Computed values

## rhombohedral Tl₄CeBi₃S₈ (R-3m)
r2SCAN+rVV10 shifted to the HSE06 gap results
theoretical optical absorption onset relative to Eg: 0.00 eV
direct-transition absorption onset at α = 10 × 10⁴ cm⁻¹: 1.15 eV
direct optical absorption coefficient α at λ = 589 nm: 0.87 per μm
ideal solar cell efficiency for a 0.5 μm thick absorber with direct absorption only: 27.7 %